Q: What does r2SCAN+rVV10 give for Sn3HfS3Se5 [P3m1] (+1% (0001) biaxial strain)?
A: The unit cell dimension a is 3.789 Å, the c-axis lattice parameter is 24.32 Å, the D_calc is 5.633 g/cm^3, the mean nearest-neighbour (NN) spacing is 2.648 Å, the shortest bond length from S to its first coordination sphere is 2.562 Å and the distance from S to its farthest first-shell neighbor is 2.613 Å.

Task: estimate the B1WC result for Hf2RuPdP2 [P-4m2].
Answer: average volume per atom 17 A^3/atom

Q: What does r2SCAN meta-GGA give for Ag5PdAl [P1] (external pressure of 16 GPa)?
A: The average volume per atom is 15 A^3/atom.

Task: estimate the GGA-PBEsol result for Rh2ZnNiBi8 [I4/mmm] (remark: without LO-TO splitting).
Answer: maximum zone-center phonon frequency (no LO-TO splitting) 132 1/cm

Task: estimate the GGA-PBEsol result for BaFeSbO6 [P312] (collinear AFM, moments changing sign from one (10-10) plane to the next).
Answer: average volume per atom 14 A^3/atom

Task: estimate the r2SCAN meta-GGA result for Sc4NO3 [Pm-3m].
Answer: E_f -3.0 eV/atom

Task: estimate the HSE06+BSE result for TeSe3O8 [Pm] (+2% uniaxial deformation along [010]).
Answer: electron–hole binding energy of the lowest direct excitonic state 0.745 eV, lowest dipole-allowed exciton energy 4.131 eV, optical absorption threshold at 10 per micron 4.027 eV, power reflection coefficient at 589 nm 15.38 % and 589 nm refractive index 2.290

Q: What does MACE-MPA-0 (machine-learned potential) give for Hf6GaN [R-3]?
A: The average volume per atom is 19 A^3/atom.

Task: estimate the HSE06 hybrid DFT result for Na5HCl4 [I4/mmm].
Answer: calculated smallest valence-to-conduction band gap at the same k-point 5.722 eV

Task: estimate the r2SCAN meta-GGA result for Ru5Al3 [Cmmm] (remark: not the ground state).
Answer: E_f -0.5 eV/atom

Q: What does r2SCAN+D3(BJ) give for Po3AsP [P2/c] (+2.25% biaxial strain parallel to (100), zero out-of-plane strain)?
A: The mean nearest-neighbour (NN) spacing is 2.773 Å, the shortest bond length from P to its first coordination sphere is 2.688 Å and the distance from P to its farthest first-shell neighbor is 3.295 Å.

Q: What does MACE-MPA-0 (machine-learned potential) give for Pd5PbGe [P4/mmm]?
A: The average volume per atom is 17 A^3/atom.

Task: estimate the revPBE0 result for InGaAl5P7 [R3m].
Answer: calculated smallest valence-to-conduction band gap at the same k-point 3.098 eV

Task: estimate the r2SCAN meta-GGA result for MgCu2HfTe4 [I-42m].
Answer: E_f -0.5 eV/atom

Task: estimate the HSEsol result for Al6Te2Se3S [P3m1] (+2% biaxial strain parallel to (0001), zero out-of-plane strain).
Answer: calculated band gap Eg 1.7 eV

Task: estimate the r2SCAN+rVV10 result for Ti3ReSe8 [P-3m1].
Answer: density of electronic states g(E) within roughly 0.4 eV on either side of the Fermi level 0.439 states/eV per atom, spin polarization near the Fermi level 27.59 % and maximum site-projected spin moment 0.861 Bohr magnetons